1. TiVMoRuN<sub>2</sub> (C2, #5): TPSS (remark: doubtful: it includes the strain energy of another functional's geometry) ΔE<sub>mix</sub> vs. Imm2 Ti<sub>2</sub>MoRuN<sub>2</sub> and Imm2 V<sub>2</sub>MoRuN<sub>2</sub> -6.760 meV/atom